Calculated properties

In2Al4AsSb5 in P1, no. 1, neutral Sb-on-In antisite defect (next to 1 As and 3 Sb), 24-atom supercell by hybrid DFT (HSE06) => calculated largest energy gap near the Fermi level 0.286 eV, calculated energy separation between the highest filled and lowest empty states 0.286 eV
strontium dioxide (SrO2) in Cmcm, no. 63 by r2SCAN-L => calculated largest energy gap near the Fermi level 2.720 eV, calculated energy separation between the highest filled and lowest empty states 2.720 eV
HfGeSi2O8 in Immm, neutral Si-on-Hf antisite, 48-atom cell by DD-RSH-CAM => calculated largest energy gap near the Fermi level 6.149 eV, calculated energy separation between the highest filled and lowest empty states 6.149 eV
rhombohedral β-CuCNS, Cd substituting for Cu, with 6.25% cadmium by hybrid DFT (HSE06) => calculated largest energy gap near the Fermi level 1.558 eV, calculated energy separation between the highest filled and lowest empty states 1.156 eV, total magnetic moment per cell 1 μ_B, maximum local spin moment 0.215 μ_B [experiment: CuCNS (β, R3m): optical gap 3.6 eV (p-type, absorption edge at 345 nm, diffuse reflectance)]
Pb4Cd3S5Te2 in Cm, Cl substituting for S (site 2 of 5), 10% Cl by r2SCAN+rVV10 => calculated largest energy gap near the Fermi level 0.878 eV, calculated energy separation between the highest filled and lowest empty states 0.000 eV
Ge3N4 in I41/amd by DFT (r2SCAN) => calculated largest energy gap near the Fermi level 2.658 eV, calculated energy separation between the highest filled and lowest empty states 2.658 eV
K2S2O5 in P21/m, H substituting for O (site 1 of 3), 1 in 20 by hybrid DFT (HSE06) => calculated largest energy gap near the Fermi level 2.741 eV, calculated energy separation between the highest filled and lowest empty states 2.741 eV, total magnetic moment per cell 1 μ_B, maximum local spin moment 0.168 μ_B
NbSe2Cl2 in P-1, no. 2, Mo substituting for Nb, on 1 of 6 sublattice sites by TPSSh => calculated largest energy gap near the Fermi level 1.694 eV, calculated energy separation between the highest filled and lowest empty states 1.694 eV, total magnetic moment per cell 1 μ_B, maximum local spin moment 0.935 μ_B